First-principles data

gas-phase dissociative electron attachment e⁻ + Zr(OEt)2 → Zr(OEt) + OEt⁻; B2GP-PLYP-D3(BJ)//ωB97X-D3(BJ) (remark: not checked against measurements; a ground state's spin is unsure; spin-contaminated); thermochemical threshold energy at 0 K: 3.35 eV